DFT results

[a collision-limit estimate on ωB97M-V//PBE0-D3(BJ)] gas-phase reaction Ni(CO)3(N2) → Ni(CO)2(N2) + CO (remark: not checked against measurements; unsure, as CCSD(T) disagrees): log10 of an upper bound on the high-pressure rate constant in s⁻¹ (200 °C) = 7.7, log10 of an upper bound on the high-pressure rate constant in s⁻¹ (300 °C) = 9.5, log10 of an upper bound on the high-pressure rate constant in s⁻¹ (400 °C) = 10.8
[a collision-limit estimate on ωB97M(2)//PBE0-D3(BJ)] the gas-phase reaction AsH2(OSiMe3) → AsH2 + OSiMe3 (remark: not checked against measurements): log10 of an upper bound on the high-pressure rate constant in s⁻¹ (200 °C) = -19.3, log10 of an upper bound on the high-pressure rate constant in s⁻¹ (300 °C) = -12.7, log10 of an upper bound on the high-pressure rate constant in s⁻¹ (400 °C) = -8.1
[a collision-limit estimate on ωB97M-V//PBE0-D3(BJ)] gas-phase reaction Ni(dmp)2 → Ni(dmp) + dmp, dmp: 3-dimethylaminopropyl (remark: not checked against measurements; unsure, as CCSD(T) disagrees): log10 of an upper bound on the high-pressure rate constant in s⁻¹ (200 °C) = -9.6, log10 of an upper bound on the high-pressure rate constant in s⁻¹ (300 °C) = -3.9, log10 of an upper bound on the high-pressure rate constant in s⁻¹ (400 °C) = 0.1
[a collision-limit estimate on r2SCAN-D4//PBE0-D3(BJ)] the gas-phase reaction Ti(SiH3)(OMe)3 → Ti(OMe)3 + SiH3 (remark: not checked against measurements): log10 of an upper bound on the high-pressure rate constant in s⁻¹ (200 °C) = -2.6, log10 of an upper bound on the high-pressure rate constant in s⁻¹ (300 °C) = 1.4, log10 of an upper bound on the high-pressure rate constant in s⁻¹ (400 °C) = 4.2
[a collision-limit estimate on ωB97M-V//PBE0-D3(BJ)] gas-phase reaction AlH2(NH2) → AlH(NH2) + H (remark: not checked against measurements): log10 of an upper bound on the high-pressure rate constant in s⁻¹ (200 °C) = -23.6, log10 of an upper bound on the high-pressure rate constant in s⁻¹ (300 °C) = -16.5, log10 of an upper bound on the high-pressure rate constant in s⁻¹ (400 °C) = -11.5
[a collision-limit estimate on ωB97M(2)//PBE0-D3(BJ)] gas-phase reaction BMe(NMe2)2 → BMe(NMe2) + NMe2 (remark: not checked against measurements): log10 of an upper bound on the high-pressure rate constant in s⁻¹ (200 °C) = -30.5, log10 of an upper bound on the high-pressure rate constant in s⁻¹ (300 °C) = -21.7, log10 of an upper bound on the high-pressure rate constant in s⁻¹ (400 °C) = -15.5
[a collision-limit estimate on ωB97M-V//PBE0-D3(BJ)] the gas-phase reaction In(Me-amd) → In + Me-amd, Me-amd: N,N'-dimethylacetamidinato (remark: not checked against measurements; spin-orbit coupling is treated only roughly): log10 of an upper bound on the high-pressure rate constant in s⁻¹ (200 °C) = -18.1, log10 of an upper bound on the high-pressure rate constant in s⁻¹ (300 °C) = -12.1, log10 of an upper bound on the high-pressure rate constant in s⁻¹ (400 °C) = -7.9
[a collision-limit estimate on CCSD(T)//PBE0-D3(BJ)] the gas-phase reaction [TiH4]2 → 2 TiH4 (remark: not checked against measurements): log10 of an upper bound on the high-pressure rate constant in s⁻¹ (200 °C) = -6.6, log10 of an upper bound on the high-pressure rate constant in s⁻¹ (300 °C) = -2.6, log10 of an upper bound on the high-pressure rate constant in s⁻¹ (400 °C) = 0.2
[a collision-limit estimate on PBE0-D3(BJ)] gas-phase reaction SiMe3(SiMe3) → SiMe3 + SiMe3 (remark: not checked against measurements): log10 of an upper bound on the high-pressure rate constant in s⁻¹ (200 °C) = -15.7, log10 of an upper bound on the high-pressure rate constant in s⁻¹ (300 °C) = -9.6, log10 of an upper bound on the high-pressure rate constant in s⁻¹ (400 °C) = -5.3
[a collision-limit estimate on CCSD(T)//PBE0-D3(BJ)] gas-phase reaction SiCp(OMe)3 → Si(OMe)3 + Cp (remark: not checked against measurements): log10 of an upper bound on the high-pressure rate constant in s⁻¹ (200 °C) = -17.1, log10 of an upper bound on the high-pressure rate constant in s⁻¹ (300 °C) = -10.6, log10 of an upper bound on the high-pressure rate constant in s⁻¹ (400 °C) = -6.1
[a collision-limit estimate on CCSD(T)//PBE0-D3(BJ)] gas-phase reaction BiMe2Br → BiMe2 + Br (remark: not checked against measurements): log10 of an upper bound on the high-pressure rate constant in s⁻¹ (200 °C) = -14.1, log10 of an upper bound on the high-pressure rate constant in s⁻¹ (300 °C) = -8.9, log10 of an upper bound on the high-pressure rate constant in s⁻¹ (400 °C) = -5.2
[a collision-limit estimate on CCSD(T)//PBE0-D3(BJ)] gas-phase reaction Rh(allyl)(CO)2 → Rh(CO)2 + allyl (remark: not checked against measurements; the program warned about an electronic state): log10 of an upper bound on the high-pressure rate constant in s⁻¹ (200 °C) = -17.5, log10 of an upper bound on the high-pressure rate constant in s⁻¹ (300 °C) = -10.9, log10 of an upper bound on the high-pressure rate constant in s⁻¹ (400 °C) = -6.3
[a collision-limit estimate on CCSD(T)//PBE0-D3(BJ)] gas-phase reaction LaCl2(OH) → LaCl2 + OH (remark: not checked against measurements): log10 of an upper bound on the high-pressure rate constant in s⁻¹ (200 °C) = -41.8, log10 of an upper bound on the high-pressure rate constant in s⁻¹ (300 °C) = -31.6, log10 of an upper bound on the high-pressure rate constant in s⁻¹ (400 °C) = -24.4
[a collision-limit estimate on ωB97M(2)//PBE0-D3(BJ)] the gas-phase reaction Co(CO)2(NO)(PEt3) → Co(CO)(NO)(PEt3) + CO (remark: not checked against measurements; the functionals disagree widely; far from the other functionals): log10 of an upper bound on the high-pressure rate constant in s⁻¹ (200 °C) = -14.5, log10 of an upper bound on the high-pressure rate constant in s⁻¹ (300 °C) = -8.7, log10 of an upper bound on the high-pressure rate constant in s⁻¹ (400 °C) = -4.6
[a collision-limit estimate on ωB97M(2)//PBE0-D3(BJ)] the gas-phase reaction Ca(NEt2)2 → Ca(NEt2) + NEt2 (remark: not checked against measurements): log10 of an upper bound on the high-pressure rate constant in s⁻¹ (200 °C) = -11.1, log10 of an upper bound on the high-pressure rate constant in s⁻¹ (300 °C) = -5.8, log10 of an upper bound on the high-pressure rate constant in s⁻¹ (400 °C) = -2.1
[a collision-limit estimate on PBE0-D3(BJ)] gas-phase reaction Rh(allyl)(CO)3 → Rh(CO)3 + allyl (remark: not checked against measurements): log10 of an upper bound on the high-pressure rate constant in s⁻¹ (200 °C) = -4.0, log10 of an upper bound on the high-pressure rate constant in s⁻¹ (300 °C) = 0.3, log10 of an upper bound on the high-pressure rate constant in s⁻¹ (400 °C) = 3.2
[a collision-limit estimate on CCSD(T)//PBE0-D3(BJ)] gas-phase reaction CrO2Et2 → CrO2Et + Et (remark: not checked against measurements; a large T1 diagnostic): log10 of an upper bound on the high-pressure rate constant in s⁻¹ (200 °C) = -1.9, log10 of an upper bound on the high-pressure rate constant in s⁻¹ (300 °C) = 1.9, log10 of an upper bound on the high-pressure rate constant in s⁻¹ (400 °C) = 4.6
[a collision-limit estimate on ωB97M-V//PBE0-D3(BJ)] the gas-phase reaction HfCl4(NMe3) → HfCl4 + NMe3 (remark: not checked against measurements): log10 of an upper bound on the high-pressure rate constant in s⁻¹ (200 °C) = 7.3, log10 of an upper bound on the high-pressure rate constant in s⁻¹ (300 °C) = 9.2, log10 of an upper bound on the high-pressure rate constant in s⁻¹ (400 °C) = 10.6
[a collision-limit estimate on PBE0-D3(BJ)] gas-phase reaction Ni(C2Me2)(CO)3 → Ni(CO)3 + butyne, C2Me2: 2-butyne, butyne: 2-butyne (remark: not checked against measurements; at the collision or kT/h limit): log10 of an upper bound on the high-pressure rate constant in s⁻¹ (400 °C) = 13.1
[a collision-limit estimate on ωB97M-V//PBE0-D3(BJ)] gas-phase reaction BiH2(tBu) → BiH2 + tBu (remark: not checked against measurements): log10 of an upper bound on the high-pressure rate constant in s⁻¹ (200 °C) = 0.3, log10 of an upper bound on the high-pressure rate constant in s⁻¹ (300 °C) = 3.5, log10 of an upper bound on the high-pressure rate constant in s⁻¹ (400 °C) = 5.8
[a collision-limit estimate on ωB97M-V//PBE0-D3(BJ)] gas-phase reaction [TaF5]2 → 2 TaF5 (remark: not checked against measurements): log10 of an upper bound on the high-pressure rate constant in s⁻¹ (200 °C) = 6.5, log10 of an upper bound on the high-pressure rate constant in s⁻¹ (300 °C) = 8.6, log10 of an upper bound on the high-pressure rate constant in s⁻¹ (400 °C) = 10.1
[a collision-limit estimate on PBE0-D3(BJ)] gas-phase reaction ZrCl(OH)3 → Zr(OH)3 + Cl (remark: not checked against measurements): log10 of an upper bound on the high-pressure rate constant in s⁻¹ (200 °C) = -38.2, log10 of an upper bound on the high-pressure rate constant in s⁻¹ (300 °C) = -28.8, log10 of an upper bound on the high-pressure rate constant in s⁻¹ (400 °C) = -22.2
[a collision-limit estimate on r2SCAN-D4//PBE0-D3(BJ)] gas-phase reaction Rh(allyl)(chd) → Rh(allyl) + chd, chd: 1,3-cyclohexadiene (remark: not checked against measurements): log10 of an upper bound on the high-pressure rate constant in s⁻¹ (200 °C) = -9.0, log10 of an upper bound on the high-pressure rate constant in s⁻¹ (300 °C) = -4.0, log10 of an upper bound on the high-pressure rate constant in s⁻¹ (400 °C) = -0.5
[a collision-limit estimate on CCSD(T)//PBE0-D3(BJ)] the gas-phase reaction AlHMe2 → AlMe2 + H (remark: not checked against measurements): log10 of an upper bound on the high-pressure rate constant in s⁻¹ (200 °C) = -23.0, log10 of an upper bound on the high-pressure rate constant in s⁻¹ (300 °C) = -16.1, log10 of an upper bound on the high-pressure rate constant in s⁻¹ (400 °C) = -11.3